Simulation summary

* LaPt<sub>3</sub>B (P4mm): r²SCAN RMS Fermi velocity v<sub>F</sub>,rms 8.44 10⁵ m/s
* BaAcNi3As3O (P4/nmm): r²SCAN middle plasma frequency divided by the lowest 12.6
* PdGe2 (Pnnm): GGA-PBEsol theoretical band gap 0.00 eV
* Mg<sub>3</sub>GaSe<sub>4</sub> (R-3m): a learned potential, which relaxed it where DFT didn't MLIP-relaxed volume 20.17 Å³ per atom, ΔE<sub>f</sub> (MLIP-only relaxation) -1.195 eV/atom, energy above the convex hull after relaxation with a machine-learned potential alone 124 meV/atom
* YRh3H (Pm-3m): anisotropic Eliashberg theory in r²SCAN anisotropic Eliashberg T<sub>c</sub> (r2SCAN) 6.0 K
* In<sub>3</sub>I<sub>2</sub>Cl (Cmcm): r²SCAN+rVV10 electron density-of-states effective mass 0.35 m₀, lightest principal electron mass 0.22 m₀, largest principal value of the conduction-band effective mass tensor 0.53 m₀, energy of the next band above the CBM at the same k-point, relative to the CBM 0.78 eV, density of states effective mass of holes m<sub>dh</sub> 0.36 m₀, lowest hole effective mass in any crystal direction 0.21 m₀
* ZrSBr (Pmmn): r²SCAN+rVV10, for the best-conducting or the mean polarisation E<sub>pl</sub> of the lowest plasmon mode (best-conducting or average polarization) 2.27 eV
* Sr2MnZnSb2F2 (P-4m2): r²SCAN ρ 5.46 g/cc, energy above the convex hull of competing phases -5 meV/atom, cohesive energy 3.92 eV/atom
* Sn<sub>2</sub>TaS<sub>2</sub> (R-3m): vdW-DF-cx ΔE<sub>f</sub> -0.69 eV/atom
* Pt<sub>4</sub>Zn<sub>3</sub>Ge<sub>5</sub> (P-43m): r²SCAN, from the optical spectrum ω<sub>p</sub>,intra 5.52 eV
* Na<sub>2</sub>AuAs (Cmcm): r²SCAN ΔE<sub>f</sub> -0.59 eV/atom
* La7Ge2As5 (Cmmm): r²SCAN+rVV10 ρ 6.12 g/cc, energy above the convex hull of competing phases 13 meV/atom, cohesive energy 5.36 eV/atom, DOS at E<sub>F</sub> 0.33 per eV per atom